First-principles data

At the PBEsol level, Ti5MoCu4 in P4/mmm shows a formation energy per atom of -0.08 eV/atom.
At the r2SCAN+rVV10 level, Ba₂FeO₆Ru in Fm3̄m (uniaxial strain ε = +1.5% along [111]) shows a magnetic moment of 0.80 Bohr magnetons per atom.
According to HSE06, HfO₈Ta₃ in Cmmm (remark: doubtful: it includes the strain energy of another functional's geometry) has a total energy with respect to the I4/mmm-ordered phase of -2.793 meV per atom.
According to r2SCAN, BaCu2O2 in I41/amd (+3% uniaxial strain along [001]) has an E_strained − E_unstrained of 4.071 meV per atom and a uniaxial normal stress (compression negative) of 2.645 GPa.
According to PBEsol, BaBi₂O₆Sr₂ in I4/mmm has a hole effective mass (harmonic mean over directions) of 0.235 m_0.
At the PBEsol+DMFT level, FeO₆Sr₂Ta in Fm3̄m shows a max. long-lived d moment (PM state) of 4.678 Bohr magnetons and a largest unscreened (instantaneous) d-shell local moment of 4.709 Bohr magnetons.
At the PET-MAD-S 1.6+D3(BJ) (machine-learned potential) level, C₁₂H₄F₄At₂O₂ in P1̄ (remark: without LO-TO splitting) shows an ω_max(Γ) of 3215 cm^-1.
At the SG4 level, InSSc₂ in P6₃/mmc shows a DOS within ~0.2 eV of E_F of 0.505 states/eV per atom.